Calculated properties

PBEsol gives Sc2Ru4BCSi2 (space group Amm2) a θD^el of 412.5 K. r2SCAN predicts that CdBiP (space group I212121) has a θD^el of 183.4 K.